crystal	symmetry	system	theory	result
YScGaN₃	Imm2	on the lattice of YScInN3	DFT-PBEsol	mean distance to the nearest neighbour 2.221 Å; mean distance from the Ga site to its 6 nearest neighbours 2.326 Å
RbLiMoO4	P31c	on the lattice of RbLiCrO4	hybrid DFT (HSE06)	mean distance to the nearest neighbour 1.925 Å; mean distance from the Mo site to its 4 nearest neighbours 1.751 Å
omega-phase titanium	-	+2.4% shear strain between [11-20] and [1-100]	DFT (r2SCAN)	mean distance to the nearest neighbour 2.678 Å; shortest distance from Ti to its first shell of neighbours 2.606 Å; longest distance from Ti to its first shell of neighbours 3.015 Å
YScN₂	C2	+2% biaxial strain in the (010) plane, other dimensions held	DFT (r2SCAN)	mean distance to the nearest neighbour 2.317 Å; shortest distance from Y to its first shell of neighbours 2.376 Å; longest distance from Y to its first shell of neighbours 2.459 Å